Calculated properties

We ran PBEsol + Boltzmann transport with a constant mean free path on perovskite LaPdO3 (r2SCAN cell and atomic positions, with b > a > c) (remark: the same calculation in r2SCAN missed its lab check; the mean Hall coefficient's sign depends on the scattering that is assumed; so anisotropic that a polycrystal's value can lie far from the mean) and found that its weak-field ordinary Hall coefficient at 295 K with the magnetic field along the a axis is -2.49 ×10⁻¹⁰ m³/C, its ordinary low-field Hall coefficient RH for B ∥ b at 295 K (negative for electrons) is 2.07 ×10⁻¹⁰ m³/C, its ordinary Hall coefficient R0 in the low-field limit (T = 295 K, H ∥ c, negative for electrons) is -2.26 ×10⁻¹⁰ m³/C and its ordinary Hall effect (OHE) coefficient averaged over orientations at 295 K (weak field, negative for electrons) is -0.895 ×10⁻¹⁰ m³/C. We ran PBE0-D3(BJ)//ωB97X-D3(BJ) on the reaction Mo(C6H6)(CO)2(g) → Mo(CO)2(g) + C6H6(g) (remark: not checked against measurements; a ground state's spin is unsure) and found that its bond dissociation energy D_0 is 2.89 eV. When the reaction O-AlMe2* + H2O + H2O → O-AlMe(OH)* + CH4 + H2O (co-reactant's ligand exchange; following O-H* + AlMe3 → O-AlMe2* + CH4; the grafted Al is bonded to one O and one OH of the surface) on α-cristobalite SiO2(101) with 4.9 single silanols per nm² (1.63 nm² cell) is calculated with transition-state theory on r2SCAN+rVV10 (remark: this method missed its lab check on barriers; other bonds change too), the log10 of the rate constant in s⁻¹ from the adsorbed state at 100 °C is 5.2, the log10 of the rate constant in s⁻¹ from the adsorbed state at 200 °C is 6.8, the log10 of the rate constant in s⁻¹ from the adsorbed state at 300 °C is 7.9 and the log10 of the rate constant in s⁻¹ from the adsorbed state at 400 °C is 8.6. When dissociative ionization of gaseous BCl2(O2CH) into BCl(O2CH) + Cl⁺ + 2 e⁻ by electron impact is calculated with B2GP-PLYP-D3(BJ)//ωB97X-D3(BJ) (remark: not checked against measurements), the thermochemical reaction threshold ΔE(0 K) is 17.26 eV. We ran HSE06+D3(BJ)//r2SCAN+rVV10 on Ru_2 on ML 1T-PtSe2 (no reaction with the surface) (remark: the same calculation in r2SCAN+rVV10 missed its lab check; rests on an intact structure that is metastable against reacting with the surface; its magnetic state differs between methods) and found that its energy of the heaped or upright form less the flat-lying form is 0.80 eV. We ran transition-state theory on r2SCAN+rVV10 on the reaction HfCp(NMe2)3 → C11H22HfN3* + H* (by C-H scission; HfCp(NMe2)3 = (cyclopentadienyl)tris(dimethylamido)hafnium) at a full inhibitor layer of bis(dimethylamino)dimethylsilane (bound by SiMe2(NMe2)2 → SiC6H17N2* + ½ H2; 1.9 per nm²), less one molecule per cell, on bare Ru(0001) (1.57 nm² cell, gas at 10 Pa) (remark: not checked against measurements; with estimated vibrations) and found that its Arrhenius activation energy of the reaction from the adsorbed state at 250 °C is 0.55 eV, its log10 of the prefactor of the reaction from the adsorbed state in s⁻¹ at 250 °C is 13.1, its log10 of the surface reaction rate constant relative to the adsorbed state, k in s⁻¹, T = 250 °C is 7.8, its log10(k_−1/s⁻¹) for the reverse step at 250 °C is 4.4 and its log10 of the reactive sticking probability at 250 °C is 0.0. We ran HSE06 on V_Al in wurtzite AlN [P63mc, hexagonal] (charge state -1, S = 1, approximately Cs symmetry) and found that its integrated spin density summed over all Al sites is 0.01 electrons and its integrated spin density summed over all N sites is 2.00 electrons. When a Ga atom (neighbours O at 1.84, 1.87 and 1.93 Å; H at 1.55 Å; nearest metal Zn at 3.15 Å; 1.55 Å from the defect) at an O vacancy holding one H (charge -1; as H on metal; the missing O was bonded to 2 Ga and 2 Zn; nearest metals Ga at 1.8 Å, Zn at 2.6 Å, Zn at 2.8 Å, Zn at 3.3 Å and Zn at 3.4 Å) in amorphous Ga-Zn oxide (Ga:Zn = 1:2) is calculated with r2SCAN (remark: such values missed their lab check; a learned potential made the glass; metals trap two of the electrons, and in HSE06 such forms are almost never as stable as charge +1; includes a lasting rearrangement of the glass), the NQCC C_Q for Ga-71 is -28.2 MHz and the EFG asymmetry parameter η is 0.42.